With rev-vdW-DF2, we obtain for Rh(CH2CHCH2) adsorbed on Si-terminated MnP-type RhSi(011) (axes b < a < c) precovered with 15.2 Si per nm² (1.58 nm² cell) a net Bader charge on the adsorbate of -0.70 e, a work function change on adsorption of -0.34 eV and a highest harmonic wavenumber of the adsorbate of 3121 cm-1. Calculations on H* on O-precovered, Ni/Si-terminated NiSi(111) (13.0 O/nm²) (1.16 nm² cell) with rev-vdW-DF2 (remark: the surface itself rearranges; the layer rearranges into a lower form than its reference; an adsorbed state may be short-lived; the layer has a lower arrangement that the search missed; may include a further rebuilding of the surface) yield a net Bader charge on the adsorbate of -0.36 e, a work function change on adsorption of -0.08 eV and a highest harmonic wavenumber of the adsorbate of 1630 cm-1. Calculations on Sn(NMe2)4 adsorbed on a free monolayer of h-BN (coverage 0.74 per nm², intact) with r2SCAN+rVV10 yield a net Bader charge on the adsorbate of 0.01 e and a vacuum level shift on adsorption of -0.26 eV. Calculations on incoming H atom adsorbed on Ru(0001) with 9.8 H per nm² already on the surface (1.02 nm² cell) with rev-vdW-DF2 yield a net Bader charge on the adsorbate of -0.23 e, a work function change on adsorption of -0.01 eV and a highest harmonic wavenumber of the adsorbate of 1124 cm-1.